Q: What does r2SCAN give for Cu3 O4 Zn1 [P2/c]?
A: The density is 6.31 g/cm³, the energy above competing phases is 83 meV/atom and the cohesive energy is 3.97 eV/atom.

Task: estimate the r2SCAN result for Mn7 Mo2 Ti4 [R-3m] (spin-paired calculation).
Answer: density 7.53 g/cm³, cohesive energy 4.04 eV/atom and states at Fermi level 1.197 per eV per atom

Task: estimate the r2SCAN+rVV10 result for Bi3 In1 Mn1 Sc1 [P3m1].
Answer: density 8.60 g/cm³, energy above competing phases 36 meV/atom, cohesive energy 3.28 eV/atom and states at Fermi level 0.34 per eV per atom

Task: estimate the r2SCAN+rVV10 result for ZnBeTe2 [P-4m2].
Answer: density 5.43 g/cm³, energy above competing phases 18 meV/atom and cohesive energy 3.12 eV/atom